| Formula | Case | Functional | Remark | Isotropic HFCC of ²⁹Si [MHz] | b(²⁹Si) (A∥ = a + 2b) [MHz] |
|---|---|---|---|---|---|
| Si | As interstitial, charge 0, spin 1/2, about Cs symmetry, nucleus: Si with 4 Si at 2.32 to 2.36 Å, 4.72 Å from the atom with the most spin, mean of 2 alike | HSE06 hybrid DFT | the isotropic part lacks core polarization | -45.6 | -4.37 |